Within r2SCAN+rVV10, the band of the bend of OH bonded to Si (3 modes per cell) at the reacting site after the step O-H* + Mo(NMe2)4 → O-Mo(NMe2)3* + HNMe2 on α-cristobalite SiO2(101) with 4.9 single silanols per nm² (1.6 nm² cell) (remark: the product may have lower forms) is found to have a contribution of the assigned motion to the band of 46 %.